With LAK on r2SCAN geometries, we obtain for Cl-doped wurtzite CdSe (P6₃mc) with Cl on 1.39% of the Se sites (2.4×10²⁰ cm⁻³) (neutral dopants in a periodic supercell, lattice constants fixed at the undoped r2SCAN+rVV10 values, without SOC) (remark: not checked against measurements) a free-electron count per dopant of 1.
Calculations on 2H-MoSe2 (space group P63/mmc) with Cl replacing 1.56% of the Se atoms (5.0×10²⁰ cm⁻³) (bulk vdW solid, neutral dopant array, undoped-host lattice parameters from r2SCAN+rVV10, site point group 3m, SOC off) with LAK on r2SCAN+rVV10 geometries (remark: not checked against measurements; another form is close in energy, and other methods may prefer it; one dopant per cell can't show mixed charge states) yield a free-electron count per dopant of 1.
Calculations on InGaZnO4 (R3m) with Ge on 11.1% of the Zn sites (1.4×10²¹ cm⁻³) (crystal with Ga and Zn in separate layers, periodic array of neutral dopants, at the undoped r2SCAN lattice, site symmetry m, no spin-orbit coupling) with TASK on r2SCAN geometries (remark: not checked against measurements) yield a free-electron count per dopant of 2.
Calculations on Mo-doped ZnO (P63mc, 6.25% of Zn sites substituted, 2.6×10²¹ cm⁻³) (neutral-dopant supercell, cell held at the pristine r2SCAN lattice, mirror-only site symmetry, spin-orbit coupling omitted) with DFT (r2SCAN) (remark: not checked against measurements; another form is close in energy, and other methods may prefer it; one dopant per cell can't show mixed charge states) yield a free-electron count per dopant of 1.
Calculations on Zn2SnO4 (P4122) with Sb on 25% of the Sn sites (3.1×10²¹ cm⁻³) (periodic array of neutral dopants, at the undoped r2SCAN lattice, no spin-orbit coupling) with HSE06 on r2SCAN geometries (remark: not checked against measurements) yield a free-electron count per dopant of 1 and a computed E_g (undoped host) of 3.228 eV.
With TASK on r2SCAN+rVV10 geometries, we obtain for the 2H polytype of WSe2 (P63/mmc) with chlorine replacing 6.25% of the selenium (2.0×10²¹ dopant atoms per cm³) (layered bulk, neutral dopants in a periodic supercell, undoped r2SCAN+rVV10 lattice parameters, without SOC) (remark: not checked against measurements) a free-electron count per dopant of 1.
With LAK on r2SCAN geometries, we obtain for anatase TiO2 (I41/amd) with Cl at 3.12% of the O positions and a dopant density of 1.8 × 10²¹ /cm³ (neutral-dopant supercell, cell held at the pristine r2SCAN lattice, mirror-only site symmetry, spin-orbit coupling omitted) (remark: not checked against measurements) a free-electron count per dopant of 1.
With TASK on r2SCAN geometries, we obtain for Zn2SnO4 (P4122) with Al at 1.5×10²¹ cm⁻³ on 6.25% of Zn sites (dopants: neutral and periodic, site neighbors: 6 O, lattice: undoped r2SCAN, site symmetry: 2, SOC: off) (remark: not checked against measurements) a free-electron count per dopant of 1.
With TASK on r2SCAN geometries, we obtain for cubic In2O3 (space group Ia-3) in which I replaces 2.08% of the O atoms (9.5×10²⁰ cm⁻³) (without spin-orbit coupling, periodic arrangement of neutral dopant atoms, undoped bulk r2SCAN cell dimensions) (remark: not checked against measurements) a free-electron count per dopant of 1.
With LAK on r2SCAN geometries, we obtain for Cl-doped GaN (P63mc, 2.78% of N sites substituted, 1.2×10²¹ cm⁻³) (without spin-orbit coupling, periodic arrangement of neutral dopant atoms, undoped bulk r2SCAN cell dimensions) (remark: not checked against measurements) a free-electron count per dopant of 2.
Calculations on GaSb (F-43m) with Si on 1.56% of the Ga sites (2.7×10²⁰ cm⁻³) (periodic array of neutral dopants, at the undoped r2SCAN+rVV10 lattice, no spin-orbit coupling) with TASK on r2SCAN geometries (remark: not checked against measurements) yield a free-electron count per dopant of 1.
With LAK on r2SCAN geometries, we obtain for Cl_S-doped cubic ZnS (F-43m) at 1.56% S-site occupancy (4.0×10^20 cm^-3) (without spin-orbit coupling, periodic arrangement of neutral dopant atoms, undoped bulk r2SCAN cell dimensions) (remark: not checked against measurements) a free-electron count per dopant of 1.
With HSE06 on r2SCAN geometries, we obtain for MgZnO2 (Pmc21) with Ce on 12.5% of the Zn sites (2.6×10²¹ cm⁻³) (ordered alloy, periodic array of neutral dopants, at the undoped r2SCAN lattice, no spin-orbit coupling) (remark: not checked against measurements; one dopant per cell can't show mixed charge states) a free-electron count per dopant of 1.
Calculations on BAs:Si (F-43m, N_Si = 5.7×10²⁰ cm⁻³, 1.56% of B sites) (without spin-orbit coupling, periodic arrangement of neutral dopant atoms, undoped bulk r2SCAN cell dimensions) with HSE06 on r2SCAN geometries (remark: not checked against measurements) yield a free-electron count per dopant of 1 and a computed E_g (undoped host) of 1.821 eV.
With DFT (r2SCAN), we obtain for I-doped ZnO (P63mc, 6.25% of O sites substituted, 2.6×10²¹ cm⁻³) (without spin-orbit coupling, periodic arrangement of neutral dopant atoms, undoped bulk r2SCAN cell dimensions) (remark: not checked against measurements; the structure may be peculiar to so small a cell) a free-electron count per dopant of 1.